SevenNet-l3i5 (machine-learned potential) gives NiSnBi (R-3m) a bulk modulus B of 38 GPa.

r2SCAN+rVV10 predicts that Pb3Sn2Se5 (Immm) has a ΔHf of -0.58 eV/atom.

GGA-PBEsol gives HfZrRuCo (F-43m) an electronic density of states near the Fermi level (within about 0.2 eV) of 0.655 states/eV per atom, an average vF of 3.764 10⁵ m/s, a spin polarization near the Fermi level of 22.01 %, a Hill shear modulus of 66.88 GPa, a Hill-averaged Young's modulus of 178.6 GPa and an elastic constant C11 of 274.1 GPa.

HSE06 predicts that In substituting for Ge (site 3 of 3) in K2Cu3Ge5O14 (P-1) (1 in 5) (remark: doubtful: it includes the strain energy of another functional's geometry) has an energy of substitution of 3.01 eV.

AM05 gives Ru2Pt5AgAl7 (Cm) an electronic density of states near the Fermi level (within about 0.4 eV) of 0.530 states/eV per atom.

HSE06+D3(BJ) predicts that a sheet of IrSF (P3m1) (2-layer slab) has a computed direct band gap of 2.591 eV.

r²SCAN gives a NiCuIn4(101) slab (P4/mmm) (14.3 Å thick) a nearest-neighbor distance averaged over all atoms of 2.660 angstrom, a vertical distance between the film's topmost and bottommost nuclei of 12.54 angstrom and a minimum distance between any two atoms of 2.621 angstrom.

SevenNet-l3i5 (machine-learned potential) predicts that a neutral interstitial B atom in Pt5ZnAs (P4/mmm) (28-atom simulation cell, with respect to the elemental phases) has a ΔEf of -0.01 eV.

GGA-PBEsol predicts that the (100) surface of LiSrBi (P4/nmm) (4.8 Å film) has a surface energy per unit area of 0.66 J/m².

GGA-PBEsol predicts that a WPt5(10-10) slab (R32) (8.3 Å thick) has a nearest-neighbor distance averaged over all atoms of 2.605 angstrom, a vertical distance between the film's topmost and bottommost nuclei of 6.862 angstrom and a minimum distance between any two atoms of 2.484 angstrom.

r²SCAN gives the (100) surface of Na2PtS2 (Immm) (10.6 Å film) a computed energy gap of 0.00 eV.

PET-OMat-S+D3(BJ) (machine-learned potential) gives a substitutional P impurity at the S site (site 5 of 6) in Zn7S6Te (P1) (1 out of 12) an energy of substitution of 1.95 eV.

r²SCAN predicts that a Pt5Ge(110) slab (C2/m) (8.9 Å thick) has a vacuum work function of 5.41 eV.

r²SCAN predicts that a neutral Sc-on-Y antisite (site 1 of 3) in Y3Sc4InN8 (Cm) (32-atom cell, from the pure elements) has a ΔEf of -0.45 eV.

HSE06 predicts that a substitutional Se impurity at the P site in B4N3P (Amm2) (1 out of 8) has a computed largest energy gap near the Fermi level of 1.238 eV and a computed energy separation between the highest filled and lowest empty states of 0.000 eV.

LDA predicts that a Mg2Ga(10-10) slab (P-62m) (20.1 Å thick) has a vacuum work function of 4.00 eV.

GGA-PBEsol predicts that Pb6S2Te3Se (C2) has a mean atomic volume of 29.8 Å3/atom.

r²SCAN gives Pb2HfZrO6 (R-3) a ΔHf of -2.80 eV/atom.

RS-DDH gives zinc-blende ZnS (F-43m) a computed largest energy gap near the Fermi level of 3.465 eV and a computed energy separation between the highest filled and lowest empty states of 3.465 eV. Experimentally, it has a band gap of 3.7 eV (zincblende, 300 K).

r²SCAN gives Fe3Pt5Co2 (P2/m) a mean Co–neighbor distance (12 nearest neighbors) of 2.680 angstrom.

HSE06+SOC predicts that TlHgInCl6 (P312) has a computed largest energy gap near the Fermi level of 3.654 eV and a computed energy separation between the highest filled and lowest empty states of 3.654 eV.

mBEEF predicts that a substitutional Al impurity at the Ge site in Nb4GeC2Sb (P-6m2) (1 out of 4) (remark: doubtful: it includes the strain energy of another functional's geometry) has an energy of substitution of 0.33 eV.

r2SCAN+D3(BJ)-ATM gives a Cd5S3Te2(100) slab (Imm2) (8.6 Å thick) a computed direct band gap of 2.009 eV.

PET-MAD-S 1.6 (machine-learned potential) predicts that PbGeSi7C (Pm) has a Hill shear modulus of 50.23 GPa, a Hill-averaged Young's modulus of 125.4 GPa, a Γ-point frequency of the computational cell's topmost phonon branch of 756.1 cm^-1, a ΔH_mix relative to Ge2Si7C (R3m) and Pb2Si7C (R3m) of -2.334 meV/atom, a Poisson's ratio (Voigt–Reuss–Hill average) of 0.248 and a longitudinal wave speed cL in a polycrystal of 6.092 km/s.

HSE06 gives a neutral F vacancy in KBPO4F (Cc) (48-atom cell) a computed largest energy gap near the Fermi level of 4.038 eV, a computed energy separation between the highest filled and lowest empty states of 2.978 eV, a net magnetic moment of the simulation cell (spin only) of 1 μ_B and a largest local magnetic moment (spin contribution) of 0.188 μ_B.

r2SCAN+SOC predicts that a CaZnPb(10-10) slab (P63mc) (12.2 Å thick) has a surface energy per unit area of 1.04 J/m².

PET-OMat-S (machine-learned potential) gives a GdFe2B2(100) slab (I4/mmm) (5.4 Å thick) a surface energy per unit area of 2.62 J/m².

r²SCAN predicts that a substitutional Ag impurity at the Mo site in MoAl5 (R-3c) (12.5% Ag doping) has a lattice parameter a of 4.900 angstrom, a c-axis length of 26.45 angstrom, a doped-site bond distance d_avg, averaged over the 12 nearest neighbours of 2.837 angstrom and a ΔV_atom/V_atom of 0.822 %.

r2SCAN+SOC predicts that a Sc3GeS2(001) slab (Immm) (11.2 Å thick) has a computed energy gap of 0.00 eV.

BEEF-vdW gives a neutral vacancy on the Pt sublattice (next to 6 Ag and 6 Pt) in Pt3Ag2 (R-3m) (supercell of 35 atoms) an electronic density of states near the Fermi level (within about 0.4 eV) of 0.835 states/eV per atom.

HSE06 gives BaRh2In (R-3m) (remark: doubtful: it includes the strain energy of another functional's geometry) a ΔHf of -0.46 eV/atom.

r2SCAN+SOC predicts that a neutral Pt-on-Y antisite in YPtAu2 (I-4m2) (supercell of 36 atoms) has an electronic density of states near the Fermi level (within about 0.4 eV) of 0.363 states/eV per atom.